Computed values

Formula; Symmetry; Method; Volume [Å³ per atom]
MnPdAs; F-43m, #216; DFT-PBE; 18